compound, space group, case, method, result
PdNi₃GeSi₃, "Pm, monoclinic", -1.5% biaxial strain in the (100) plane, PET-OMat-S (machine-learned potential), "strain energy Es 3.111 meV atom⁻¹; average in-plane normal stress (+ tensile, − compressive) -2.642 GPa"
Mg₃ZnO₄, "Pm3̄m, cubic", +2.4% shear strain between [001] and [110], r²SCAN, strain energy Es 2.356 meV atom⁻¹; τ_shear 3.352 GPa